Simulation summary

Q: What does r²SCAN + Boltzmann transport with a constant relaxation time give for tetragonal Ru2YGe2 in I4/mmm (r2SCAN-optimized geometry) (remark: this method missed its lab check on Hall coefficients for a constant mean free path)?
A: The ordinary low-field Hall coefficient R_H for B ∥ a at 295 K (negative for electrons) is 3.30 ×10⁻¹⁰ m³/C, the 295 K low-field ordinary Hall coefficient (B along c, electrons negative, holes positive) is 0.346 ×10⁻¹⁰ m³/C and the ordinary Hall effect (OHE) coefficient averaged over orientations at 295 K (weak field, negative for electrons) is 2.31 ×10⁻¹⁰ m³/C.

Task: estimate the LAK + Boltzmann transport with a constant relaxation time result for Heusler InTiCu2 in Fm-3m (r2SCAN-optimized geometry) (remark: the same calculation in r2SCAN missed its lab check on Hall coefficients for a constant mean free path).
Answer: normal Hall coefficient at 295 K (low field, negative for n-type conduction) -2.28 ×10⁻¹⁰ m³/C

Task: estimate the HSE06 + Boltzmann transport with a constant relaxation time result for Pd3Pb in Pm-3m (r2SCAN structure) (remark: the same calculation in r2SCAN missed its lab check on Hall coefficients for a constant mean free path).
Answer: normal Hall coefficient at 295 K (low field, negative for n-type conduction) 28.3 ×10⁻¹⁰ m³/C

Task: estimate the r²SCAN + spin-orbit coupling + Boltzmann transport with a constant mean free path result for cubic GaAuLi2 in F-43m (r2SCAN-optimized geometry) (remark: the same calculation in r2SCAN missed its lab check).
Answer: normal Hall coefficient at 295 K (low field, negative for n-type conduction) 0.564 ×10⁻¹⁰ m³/C

Q: What does r²SCAN + Boltzmann transport with electron-phonon scattering give for tetragonal Ga4Ti2Zr in I4/mmm (remark: this method missed its lab check on Hall coefficients for a constant mean free path; so anisotropic that a polycrystal's value can lie far from the mean)?
A: The ordinary low-field Hall coefficient R_H for B ∥ a at 295 K (negative for electrons) is 3.38 ×10⁻¹⁰ m³/C, the 295 K low-field ordinary Hall coefficient (B along c, electrons negative, holes positive) is 5.75 ×10⁻¹⁰ m³/C, the ordinary Hall effect (OHE) coefficient averaged over orientations at 295 K (weak field, negative for electrons) is 4.17 ×10⁻¹⁰ m³/C and the Hall mobility μ_H limited by electron-phonon scattering (T = 295 K, from orientationally averaged quantities) is 12 cm²/Vs.

Q: What does HSE06 + Boltzmann transport with a constant relaxation time give for β-NiZrH in Cmcm (structure optimized with r2SCAN, axes chosen so that b > c > a) (remark: the same calculation in r2SCAN missed its lab check on Hall coefficients for a constant mean free path; so anisotropic that a polycrystal's value can lie far from the mean)?
A: The ordinary low-field Hall coefficient R_H for B ∥ a at 295 K (negative for electrons) is -0.024 ×10⁻¹⁰ m³/C, the low-field ordinary Hall constant at 295 K for a field applied along the b direction (positive if hole-like) is 0.555 ×10⁻¹⁰ m³/C, the 295 K low-field ordinary Hall coefficient (B along c, electrons negative, holes positive) is 2.21 ×10⁻¹⁰ m³/C and the ordinary Hall effect (OHE) coefficient averaged over orientations at 295 K (weak field, negative for electrons) is 0.914 ×10⁻¹⁰ m³/C.

Q: What does PBEsol + Boltzmann transport with a constant relaxation time give for LaAuBi2 in P4/nmm (r2SCAN structure) (remark: the same calculation in r2SCAN missed its lab check on Hall coefficients for a constant mean free path; without dispersion, so weakly bound layers or chains may lie too far apart; may not be converged; so anisotropic that a polycrystal's value can lie far from the mean)?
A: The ordinary low-field Hall coefficient R_H for B ∥ a at 295 K (negative for electrons) is -6.56 ×10⁻¹⁰ m³/C, the 295 K low-field ordinary Hall coefficient (B along c, electrons negative, holes positive) is -1.32 ×10⁻¹⁰ m³/C and the ordinary Hall effect (OHE) coefficient averaged over orientations at 295 K (weak field, negative for electrons) is -4.81 ×10⁻¹⁰ m³/C.

Q: What does r²SCAN + spin-orbit coupling + Boltzmann transport with a constant mean free path give for ZrAu4 in Pnma (r2SCAN structure, axes b < a < c) (remark: the same calculation in r2SCAN missed its lab check)?
A: The ordinary low-field Hall coefficient R_H for B ∥ a at 295 K (negative for electrons) is -2.45 ×10⁻¹⁰ m³/C, the low-field ordinary Hall constant at 295 K for a field applied along the b direction (positive if hole-like) is -2.34 ×10⁻¹⁰ m³/C, the 295 K low-field ordinary Hall coefficient (B along c, electrons negative, holes positive) is -1.74 ×10⁻¹⁰ m³/C and the ordinary Hall effect (OHE) coefficient averaged over orientations at 295 K (weak field, negative for electrons) is -2.17 ×10⁻¹⁰ m³/C.

Q: What does HSE06 + Boltzmann transport with a constant mean free path give for cubic Ir4Ca3Ge4 in I-43m (r2SCAN-optimized geometry) (remark: the same calculation in r2SCAN missed its lab check)?
A: The normal Hall coefficient at 295 K (low field, negative for n-type conduction) is -2.44 ×10⁻¹⁰ m³/C.

Task: estimate the LAK + Boltzmann transport with a constant relaxation time result for Pd3Bi2Se2 in C2/m (r2SCAN structure, axes c < b < a) (remark: the same calculation in r2SCAN missed its lab check on Hall coefficients for a constant mean free path; the mean Hall coefficient's sign depends on the scattering that is assumed).
Answer: ordinary Hall effect (OHE) coefficient averaged over orientations at 295 K (weak field, negative for electrons) 2.92 ×10⁻¹⁰ m³/C

Task: estimate the HSE06 + Boltzmann transport with a constant mean free path result for CrB-type NiB (structure optimized with r2SCAN, axes chosen so that b > c > a) (remark: the same calculation in r2SCAN missed its lab check).
Answer: ordinary low-field Hall coefficient R_H for B ∥ a at 295 K (negative for electrons) 0.677 ×10⁻¹⁰ m³/C, low-field ordinary Hall constant at 295 K for a field applied along the b direction (positive if hole-like) 3.01 ×10⁻¹⁰ m³/C, 295 K low-field ordinary Hall coefficient (B along c, electrons negative, holes positive) 0.112 ×10⁻¹⁰ m³/C and ordinary Hall effect (OHE) coefficient averaged over orientations at 295 K (weak field, negative for electrons) 1.27 ×10⁻¹⁰ m³/C

Task: estimate the r²SCAN + spin-orbit coupling + Boltzmann transport with a constant mean free path result for tetragonal PtSrGe3 in I4mm (r2SCAN-optimized geometry) (remark: the same calculation in r2SCAN missed its lab check).
Answer: ordinary low-field Hall coefficient R_H for B ∥ a at 295 K (negative for electrons) 0.242 ×10⁻¹⁰ m³/C, 295 K low-field ordinary Hall coefficient (B along c, electrons negative, holes positive) 3.62 ×10⁻¹⁰ m³/C and ordinary Hall effect (OHE) coefficient averaged over orientations at 295 K (weak field, negative for electrons) 1.37 ×10⁻¹⁰ m³/C

Task: estimate the r²SCAN + Boltzmann transport with a constant mean free path result for TaNiTe2 in Pmna (r2SCAN structure, axes c < b < a) (remark: this method missed its lab check; without dispersion, so weakly bound layers or chains may lie too far apart; the bands' parts of the mean Hall coefficient nearly cancel, so unequal scattering could change even its sign; so anisotropic that a polycrystal's value can lie far from the mean).
Answer: ordinary low-field Hall coefficient R_H for B ∥ a at 295 K (negative for electrons) -10.2 ×10⁻¹⁰ m³/C, low-field ordinary Hall constant at 295 K for a field applied along the b direction (positive if hole-like) 11.1 ×10⁻¹⁰ m³/C, 295 K low-field ordinary Hall coefficient (B along c, electrons negative, holes positive) -14.9 ×10⁻¹⁰ m³/C and ordinary Hall effect (OHE) coefficient averaged over orientations at 295 K (weak field, negative for electrons) -4.63 ×10⁻¹⁰ m³/C

Task: estimate the r²SCAN + spin-orbit coupling + Boltzmann transport with a constant mean free path result for AuCu3-type Tl3La (r2SCAN-optimized geometry) (remark: the same calculation in r2SCAN missed its lab check; the mean Hall coefficient's sign depends on the scattering that is assumed).
Answer: normal Hall coefficient at 295 K (low field, negative for n-type conduction) 2.54 ×10⁻¹⁰ m³/C

Task: estimate the r²SCAN + Boltzmann transport with a constant relaxation time result for cubic SnCu4Mg in F-43m (r2SCAN-optimized geometry) (remark: this method missed its lab check on Hall coefficients for a constant mean free path; the mean Hall coefficient's sign depends on the scattering that is assumed).
Answer: normal Hall coefficient at 295 K (low field, negative for n-type conduction) -2.46 ×10⁻¹⁰ m³/C

Q: What does r²SCAN + Boltzmann transport with a constant relaxation time give for hexagonal Ta3Bi2S6 in P6_3/mcm (r2SCAN-optimized geometry) (remark: this method missed its lab check on Hall coefficients for a constant mean free path)?
A: The ordinary low-field Hall coefficient R_H for B ∥ a at 295 K (negative for electrons) is 11.2 ×10⁻¹⁰ m³/C, the 295 K low-field ordinary Hall coefficient (B along c, electrons negative, holes positive) is 48.8 ×10⁻¹⁰ m³/C and the ordinary Hall effect (OHE) coefficient averaged over orientations at 295 K (weak field, negative for electrons) is 23.7 ×10⁻¹⁰ m³/C.

Q: What does RPBE + Boltzmann transport with electron-phonon scattering give for Au (remark: the same calculation in r2SCAN missed its lab check on Hall coefficients for a constant mean free path)?
A: The normal Hall coefficient at 295 K (low field, negative for n-type conduction) is -0.857 ×10⁻¹⁰ m³/C and the phonon-limited Hall mobility μ_H at 295 K is 26 cm²/Vs.

Task: estimate the HSE06 + Boltzmann transport with a constant mean free path result for YNi2B2C in I4/mmm (r2SCAN structure) (remark: the same calculation in r2SCAN missed its lab check).
Answer: ordinary low-field Hall coefficient R_H for B ∥ a at 295 K (negative for electrons) -3.22 ×10⁻¹⁰ m³/C, 295 K low-field ordinary Hall coefficient (B along c, electrons negative, holes positive) -2.67 ×10⁻¹⁰ m³/C and ordinary Hall effect (OHE) coefficient averaged over orientations at 295 K (weak field, negative for electrons) -3.03 ×10⁻¹⁰ m³/C

Q: What does PBEsol + Boltzmann transport with a constant mean free path give for hexagonal GaZnY in P6_3/mmc (r2SCAN-optimized geometry) (remark: the same calculation in r2SCAN missed its lab check; a component's sign depends on the scattering that is assumed)?
A: The ordinary low-field Hall coefficient R_H for B ∥ a at 295 K (negative for electrons) is 1.66 ×10⁻¹⁰ m³/C, the 295 K low-field ordinary Hall coefficient (B along c, electrons negative, holes positive) is -0.354 ×10⁻¹⁰ m³/C and the ordinary Hall effect (OHE) coefficient averaged over orientations at 295 K (weak field, negative for electrons) is 0.987 ×10⁻¹⁰ m³/C.

Q: What does LAK + Boltzmann transport with a constant relaxation time give for HfSb2 in P4/nmm (r2SCAN structure) (remark: the same calculation in r2SCAN missed its lab check on Hall coefficients for a constant mean free path; may not be converged; so anisotropic that a polycrystal's value can lie far from the mean)?
A: The ordinary low-field Hall coefficient R_H for B ∥ a at 295 K (negative for electrons) is 0.324 ×10⁻¹⁰ m³/C, the 295 K low-field ordinary Hall coefficient (B along c, electrons negative, holes positive) is 0.480 ×10⁻¹⁰ m³/C and the ordinary Hall effect (OHE) coefficient averaged over orientations at 295 K (weak field, negative for electrons) is 0.376 ×10⁻¹⁰ m³/C.

Q: What does r²SCAN + Boltzmann transport with a constant relaxation time give for orthorhombic RhZrGe in Pnma (DFT-r2SCAN optimised structure, b_0 < a_0 < c_0) (remark: this method missed its lab check on Hall coefficients for a constant mean free path)?
A: The ordinary low-field Hall coefficient R_H for B ∥ a at 295 K (negative for electrons) is -0.569 ×10⁻¹⁰ m³/C, the low-field ordinary Hall constant at 295 K for a field applied along the b direction (positive if hole-like) is 2.14 ×10⁻¹⁰ m³/C, the 295 K low-field ordinary Hall coefficient (B along c, electrons negative, holes positive) is 1.58 ×10⁻¹⁰ m³/C and the ordinary Hall effect (OHE) coefficient averaged over orientations at 295 K (weak field, negative for electrons) is 1.05 ×10⁻¹⁰ m³/C.

Q: What does HSE06 + Boltzmann transport with a constant mean free path give for RuB2-type OsB2 (structure optimized with r2SCAN, axes chosen so that b > c > a) (remark: the same calculation in r2SCAN missed its lab check; the mean Hall coefficient's sign depends on the scattering that is assumed)?
A: The ordinary low-field Hall coefficient R_H for B ∥ a at 295 K (negative for electrons) is -1.08 ×10⁻¹⁰ m³/C, the low-field ordinary Hall constant at 295 K for a field applied along the b direction (positive if hole-like) is -0.844 ×10⁻¹⁰ m³/C, the 295 K low-field ordinary Hall coefficient (B along c, electrons negative, holes positive) is 2.97 ×10⁻¹⁰ m³/C and the ordinary Hall effect (OHE) coefficient averaged over orientations at 295 K (weak field, negative for electrons) is 0.348 ×10⁻¹⁰ m³/C.

Q: What does r²SCAN + spin-orbit coupling + Boltzmann transport with a constant relaxation time give for Pd3Pb2As in Cmc21 (r2SCAN structure, axes c < b < a) (remark: the same calculation in r2SCAN missed its lab check on Hall coefficients for a constant mean free path)?
A: The ordinary low-field Hall coefficient R_H for B ∥ a at 295 K (negative for electrons) is -4.16 ×10⁻¹⁰ m³/C, the low-field ordinary Hall constant at 295 K for a field applied along the b direction (positive if hole-like) is -0.933 ×10⁻¹⁰ m³/C, the 295 K low-field ordinary Hall coefficient (B along c, electrons negative, holes positive) is -5.42 ×10⁻¹⁰ m³/C and the ordinary Hall effect (OHE) coefficient averaged over orientations at 295 K (weak field, negative for electrons) is -3.50 ×10⁻¹⁰ m³/C.

Task: estimate the r²SCAN + Boltzmann transport with a constant relaxation time result for orthorhombic Pd9Hf5P7 in Amm2 (structure optimized with r2SCAN, axes chosen so that b > c > a) (remark: this method missed its lab check on Hall coefficients for a constant mean free path; so anisotropic that a polycrystal's value can lie far from the mean).
Answer: ordinary low-field Hall coefficient R_H for B ∥ a at 295 K (negative for electrons) -19.9 ×10⁻¹⁰ m³/C, low-field ordinary Hall constant at 295 K for a field applied along the b direction (positive if hole-like) 0.421 ×10⁻¹⁰ m³/C, 295 K low-field ordinary Hall coefficient (B along c, electrons negative, holes positive) 21.8 ×10⁻¹⁰ m³/C and ordinary Hall effect (OHE) coefficient averaged over orientations at 295 K (weak field, negative for electrons) 0.780 ×10⁻¹⁰ m³/C

Q: What does PBEsol + Boltzmann transport with a constant mean free path give for B82-AlZr2 in P6_3/mmc (r2SCAN-optimized geometry) (remark: the same calculation in r2SCAN missed its lab check; a component's sign depends on the scattering that is assumed)?
A: The ordinary low-field Hall coefficient R_H for B ∥ a at 295 K (negative for electrons) is -0.408 ×10⁻¹⁰ m³/C, the 295 K low-field ordinary Hall coefficient (B along c, electrons negative, holes positive) is 3.42 ×10⁻¹⁰ m³/C and the ordinary Hall effect (OHE) coefficient averaged over orientations at 295 K (weak field, negative for electrons) is 0.869 ×10⁻¹⁰ m³/C.

Q: What does r²SCAN + Boltzmann transport with a constant mean free path give for rhombohedral Pd4La3 in R-3 (r2SCAN-optimized geometry) (remark: this method missed its lab check; the mean Hall coefficient's sign depends on the scattering that is assumed; the bands' parts of the mean Hall coefficient nearly cancel, so unequal scattering could change even its sign; so anisotropic that a polycrystal's value can lie far from the mean)?
A: The ordinary low-field Hall coefficient R_H for B ∥ a at 295 K (negative for electrons) is -1.55 ×10⁻¹⁰ m³/C, the 295 K low-field ordinary Hall coefficient (B along c, electrons negative, holes positive) is 0.510 ×10⁻¹⁰ m³/C and the ordinary Hall effect (OHE) coefficient averaged over orientations at 295 K (weak field, negative for electrons) is -0.866 ×10⁻¹⁰ m³/C.

Q: What does r²SCAN + spin-orbit coupling + Boltzmann transport with a constant relaxation time give for C40 TaGe2 (r2SCAN-optimized geometry) (remark: the same calculation in r2SCAN missed its lab check on Hall coefficients for a constant mean free path)?
A: The ordinary low-field Hall coefficient R_H for B ∥ a at 295 K (negative for electrons) is 1.34 ×10⁻¹⁰ m³/C, the 295 K low-field ordinary Hall coefficient (B along c, electrons negative, holes positive) is 0.217 ×10⁻¹⁰ m³/C and the ordinary Hall effect (OHE) coefficient averaged over orientations at 295 K (weak field, negative for electrons) is 0.964 ×10⁻¹⁰ m³/C.

Q: What does r²SCAN + Boltzmann transport with a constant mean free path give for tetragonal RhNiP in P4/nmm (r2SCAN-optimized geometry) (remark: this method missed its lab check; a component's sign depends on the scattering that is assumed; the bands' parts of the mean Hall coefficient nearly cancel, so unequal scattering could change even its sign)?
A: The ordinary low-field Hall coefficient R_H for B ∥ a at 295 K (negative for electrons) is -2.43 ×10⁻¹⁰ m³/C, the 295 K low-field ordinary Hall coefficient (B along c, electrons negative, holes positive) is 1.32 ×10⁻¹⁰ m³/C and the ordinary Hall effect (OHE) coefficient averaged over orientations at 295 K (weak field, negative for electrons) is -1.18 ×10⁻¹⁰ m³/C.

Q: What does r²SCAN + spin-orbit coupling + Boltzmann transport with a constant relaxation time give for KAu5 in P6/mmm (r2SCAN structure) (remark: the same calculation in r2SCAN missed its lab check on Hall coefficients for a constant mean free path)?
A: The ordinary low-field Hall coefficient R_H for B ∥ a at 295 K (negative for electrons) is 0.276 ×10⁻¹⁰ m³/C, the 295 K low-field ordinary Hall coefficient (B along c, electrons negative, holes positive) is -2.87 ×10⁻¹⁰ m³/C and the ordinary Hall effect (OHE) coefficient averaged over orientations at 295 K (weak field, negative for electrons) is -0.773 ×10⁻¹⁰ m³/C.

Q: What does HSE06 + Boltzmann transport with a constant relaxation time give for orthorhombic CuIrB in Fdd2 (r²SCAN geometry, c < a < b setting) (remark: the same calculation in r2SCAN missed its lab check on Hall coefficients for a constant mean free path)?
A: The ordinary low-field Hall coefficient R_H for B ∥ a at 295 K (negative for electrons) is 4.27 ×10⁻¹⁰ m³/C, the low-field ordinary Hall constant at 295 K for a field applied along the b direction (positive if hole-like) is -3.74 ×10⁻¹⁰ m³/C, the 295 K low-field ordinary Hall coefficient (B along c, electrons negative, holes positive) is -3.80 ×10⁻¹⁰ m³/C and the ordinary Hall effect (OHE) coefficient averaged over orientations at 295 K (weak field, negative for electrons) is -1.09 ×10⁻¹⁰ m³/C.

Task: estimate the r²SCAN + Boltzmann transport with a constant relaxation time result for Ba2PdP3 in P21/c (r2SCAN structure, axes a < b < c) (remark: this method missed its lab check on Hall coefficients for a constant mean free path; without dispersion, so weakly bound layers or chains may lie too far apart; a component's sign depends on the scattering that is assumed; so anisotropic that a polycrystal's value can lie far from the mean).
Answer: ordinary Hall effect (OHE) coefficient averaged over orientations at 295 K (weak field, negative for electrons) 12.3 ×10⁻¹⁰ m³/C

Task: estimate the LAK + Boltzmann transport with a constant mean free path result for monoclinic MoP4 in C2/c (structure optimized with r2SCAN, axes chosen so that b > c > a) (remark: the same calculation in r2SCAN missed its lab check; its Fermi surface is small, so slight doping could change this greatly; a component's sign depends on the scattering that is assumed).
Answer: ordinary Hall effect (OHE) coefficient averaged over orientations at 295 K (weak field, negative for electrons) -116 ×10⁻¹⁰ m³/C